titanium niobium tantalum nitride TiNb2Ta2N5 (space group P3m1, trigonal) by PET-OMAD-S (machine-learned potential) => single-crystal elastic constant C44 162.5 GPa, νH 0.240, speed of sound (longitudinal, polycrystalline) 7.142 km/s, transverse elastic wave velocity in the polycrystal 4.176 km/s, θD^el 630.9 K
MgTiRhTl (space group F-43m) by DFT (PBEsol) => single-crystal elastic constant C44 46.40 GPa, νH 0.428
K4Na2AsBi (space group P-6m2, hexagonal) by DFT (PBEsol) => single-crystal elastic constant C44 8.14 GPa, νH 0.245, speed of sound (longitudinal, polycrystalline) 3.103 km/s, transverse elastic wave velocity in the polycrystal 1.804 km/s, θD^el 181.6 K
CaNaAsO4 (space group I-4, tetragonal) by SevenNet-l3i5 (machine-learned potential) => single-crystal elastic constant C44 15.24 GPa, νH 0.324, speed of sound (longitudinal, polycrystalline) 4.473 km/s, transverse elastic wave velocity in the polycrystal 2.281 km/s, θD^el 290.2 K
copper nickel germanide CuNiGe4 (space group R-3m, rhombohedral) by SevenNet-l3i5 (machine-learned potential) => single-crystal elastic constant C44 12.56 GPa, νH 0.445, speed of sound (longitudinal, polycrystalline) 3.788 km/s, transverse elastic wave velocity in the polycrystal 1.195 km/s, θD^el 159.5 K
intermetallic MgMoIr2 (space group P4/mmm, tetragonal) by PET-OMat-S (machine-learned potential) => single-crystal elastic constant C44 133.9 GPa, νH 0.261, speed of sound (longitudinal, polycrystalline) 5.022 km/s, transverse elastic wave velocity in the polycrystal 2.855 km/s, θD^el 381.9 K
GaAl5P3As3 (space group P3m1) by PET-OMAD-S (machine-learned potential) => single-crystal elastic constant C44 31.37 GPa, νH 0.279, estimated Vickers hardness (empirical correlation) 5.754 GPa, speed of sound (longitudinal, polycrystalline) 6.095 km/s, transverse elastic wave velocity in the polycrystal 3.374 km/s, θD^el 401.9 K
intermetallic W4Ag (space group I4/m, tetragonal) by PET-OMAD-S (machine-learned potential) => single-crystal elastic constant C44 121.3 GPa, νH 0.357, speed of sound (longitudinal, polycrystalline) 4.544 km/s, transverse elastic wave velocity in the polycrystal 2.143 km/s, θD^el 285.2 K
strontium copper nitride Sr4Cu2N (space group I4/mmm, tetragonal) by PET-OMat-S (machine-learned potential) => single-crystal elastic constant C44 12.86 GPa, νH 0.285, speed of sound (longitudinal, polycrystalline) 3.628 km/s, transverse elastic wave velocity in the polycrystal 1.990 km/s, θD^el 213.2 K
ZnIn6GeN8 (space group P-42m, tetragonal) by PET-OMAD-S (machine-learned potential) => single-crystal elastic constant C44 80.61 GPa, νH 0.318, speed of sound (longitudinal, polycrystalline) 5.623 km/s, transverse elastic wave velocity in the polycrystal 2.902 km/s, θD^el 397.2 K
titanium copper nitride Ti3CuN2 (space group P6_3/mmc, hexagonal) by PET-MAD-S 1.6 (machine-learned potential) => single-crystal elastic constant C44 64.56 GPa, νH 0.302, speed of sound (longitudinal, polycrystalline) 7.221 km/s, transverse elastic wave velocity in the polycrystal 3.848 km/s, θD^el 570.2 K
intermetallic BaPdInGa (space group R3m, rhombohedral) by PET-MAD-S 1.6 (machine-learned potential) => single-crystal elastic constant C44 21.15 GPa, νH 0.322, speed of sound (longitudinal, polycrystalline) 3.506 km/s, transverse elastic wave velocity in the polycrystal 1.795 km/s, θD^el 199.9 K